Within LDA+SOC, WMoS3Se (P3m1) (remark: doubtful: it includes the strain energy of another functional's geometry) is found to have a formation enthalpy of -0.95 eV atom⁻¹.

CuNaTe (P4/nmm) was studied in PBE+SOC, where its formation enthalpy equals -0.46 eV atom⁻¹.

Within SevenNet-l3i5 (machine-learned potential), Hg2MgSe4Zn (I-42m) is found to have a formation enthalpy of -0.57 eV atom⁻¹.

MoPt9 (P-6m2) was studied in r²SCAN+SOC (remark: doubtful: it includes the strain energy of another functional's geometry), where its formation enthalpy equals -0.02 eV atom⁻¹.

baddeleyite-type HfO2 was studied in r2SCAN (remark: doubtful: it includes the strain energy of another functional's geometry), where its formation enthalpy equals -3.92 eV atom⁻¹. Measurements on HfO2 (P21/c) find a formation enthalpy of -1144.7 kJ/mol, or -3.9547 eV/atom (monoclinic, 298 K).

Within PW91, Sn2Si7C (P1) (remark: doubtful: it includes the strain energy of another functional's geometry) is found to have a formation enthalpy of 0.26 eV atom⁻¹.

ZnSiSb2 (I-42d) was studied in PET-OMAD-S (machine-learned potential), where its formation enthalpy equals 0.05 eV atom⁻¹.

GaIn5N6 (Cm) was studied in PBEsol (remark: doubtful: it includes the strain energy of another functional's geometry), where its formation enthalpy equals -0.07 eV atom⁻¹.

Within LDA, ordered Ta0.5Nb0.5C (R-3m) is found to have a formation enthalpy of -0.71 eV atom⁻¹.

Within r²SCAN+D3(BJ), ordered Sb2S1.5Te1.5 (C2/m) is found to have a formation enthalpy of -0.17 eV atom⁻¹.

Within SCAN, As2PTlZn3 (P-6m2) (remark: doubtful: it includes the strain energy of another functional's geometry) is found to have a formation enthalpy of -0.03 eV atom⁻¹.

Within r2SCAN, AuMg3 (P6_3/mmc) is found to have a formation enthalpy of -0.42 eV atom⁻¹.